NiLaCa (space group No. 63) by DFT-r2SCAN -> modulus of rigidity 11 GPa, Young's modulus 30 GPa
Mg3Cs2Te4 (space group No. 72) by r²SCAN+rVV10 -> formation energy -1.23 eV atom⁻¹
VRe2O9 (space group P4/ncc) by r²SCAN+rVV10 -> formation energy -1.92 eV atom⁻¹
Na3SbO4 (space group No. 13) by DFT-r2SCAN -> B_0 78 GPa
Ni4Fe5 (space group No. 139) by DFT-r2SCAN -> density 8.43 g/cm3, signed distance to the hull of all other phases (positive above) 9 meV atom⁻¹, crystal binding energy relative to isolated atoms 4.75 eV atom⁻¹, DOS(E_F) 0.64 per eV per atom
ScCuBaS3 (space group No. 63) by DFT-r2SCAN -> formation energy -1.89 eV atom⁻¹
Mn2ZnGa (space group I4/mmm) by DFT-r2SCAN -> volume 14.1 Å³ per atom
Ta4Ba3O12 (space group No. 229) by r²SCANh -> volume 13.8 Å³ per atom
Fe4Ti2O9 (space group P1) by DFT-HSE06 -> computed direct band gap 1.16 eV
WZnO4 (space group No. 13) by DFT-r2SCAN -> formation energy -2.14 eV atom⁻¹; vs experimental value: formation enthalpy = -294.6 kcal/mol (sanmartinite, 298 K)
MnFe2Ga3 (space group Cmmm), (010) surface by DFT-r2SCAN -> surface energy γ 1.45 J m-2
SrBa2TeO6 (space group No. 12) by DFT-r2SCAN -> density 6.12 g/cm3, signed distance to the hull of all other phases (positive above) -45 meV atom⁻¹, crystal binding energy relative to isolated atoms 5.08 eV atom⁻¹
Cu9Mn3Ce2As7 (space group No. 174) by DFT-r2SCAN -> formation energy -0.47 eV atom⁻¹
Na3Ag3Bi2 (space group R-3m) by r²SCAN+rVV10 -> B_0 29 GPa
Sc2Sr3Li2O5S2 (001) surface (space group No. 139) by DFT-r2SCAN -> surface energy γ 1.03 J m-2
RuBaO4 (space group No. 14) by DFT-r2SCAN -> computed direct band gap 1.19 eV, computed band gap with SOC 1.17 eV